formula	space group	case	theory	remark	result
wurtzite AlN co-doped with Mg (8.33% of cation sites) and Si (8.33% of cation sites)	-	stress-free, one quasi-random Al40Mg4Si4N48 cell	LDA	-	κ<sub>⊥</sub> (static, perpendicular to c, fixed strain) 8.26; static relative permittivity ε<sub>r</sub> along c at constant strain 9.73
OH-terminated a-SiO<sub>2</sub> (4.1 groups/nm²) following O–H* + Ru(tmm)(CO)<sub>3</sub>(g) → O–Ru(CO)<sub>3</sub>(tmm·H)*	-	H2 adsorbed, 1.45 nm² cell	ωB97M-V//r²SCAN+rVV10	not checked against measurements; one patch of a glass that a learned potential made; the slab has a lower form	molecular ΔE<sub>ads</sub> (negative for binding) -0.11 eV
4H-SiC	P63mc	F on C's site next to P on Si's site, 4H polytype, charge 0, on the Si site with 4 C at 1.89 to 1.90 Å and the C site with 4 Si at 1.89 Å, atom: C with 1 P at 1.88 Å and 3 Si at 1.88 to 1.92 Å, 1.9 Å from the defect	r²SCAN	-	C Bader charge q (ground state) -2.43 e; change in C Bader charge relative to the perfect crystal 0.30 e
H2O adsorbed on hydroxylated α-Al2O3(0001), with 15.3 bridging OH per nm²	-	coverage 0.73 per nm², intact	RPA+rSE@PBEsol//r²SCAN+rVV10	not checked against measurements	adsorption energy (negative if bound) -0.64 eV
bare W(110)	-	reaction MoCl5 → MoCl4* + Cl* at a full inhibitor layer of 1,2,4-triazole (bound by triazole → C2H3N3*; 2.7 per nm²), 1.48 nm² cell	rev-vdW-DF2//r²SCAN+rVV10	not checked against measurements; an unconfirmed saddle; the inhibitors move aside, over an unknown barrier	apparent activation energy relative to the separated reactants -3.03 eV; change in transition-state energy due to the inhibitor (inhibited − uninhibited, most favorable site on each) 3.11 eV
SF6 adsorbed on Si(100)-(2×1), with one Cl on each dimer atom	-	coverage 0.85 per nm², intact	r²SCAN+rVV10	-	Q<sub>Bader</sub>(adsorbate), net -0.01 e; adsorption-induced vacuum level shift -0.01 eV
Pca2₁ ZrO<sub>2</sub> with 6.25% Ti on the cation sites	-	(111) film at -2% biaxial strain, one quasi-random Zr30Ti2O64 cell, uniform polarization reversal with oxygen crossing the cation planes, through Pbcm	PBEsol	the same calculation in r2SCAN+rVV10 missed its lab check; real films switch at far lower fields	intrinsic coercive field for forward switching, from the steepest slope of the energy path 12.8 MV/cm; ideal coercive field from the steepest point of the switching energy profile, backward 12.4 MV/cm
ZnGaInO<sub>4</sub>	P2/m	interstitial F, with its cations ordered, net spin 1 μB at charge 0 and 0 μB at charge -1	DD-r²SCAN + one-dimensional multiphonon theory with HSE06 coupling	the carrier changes its orbital on the way; one vibration describes it poorly; other routes probably dominate; such values missed their lab check badly, and real capture can be far faster	direct nonradiative multiphonon electron capture cross section at room temperature, initial charge state 0 1.7e-17 cm²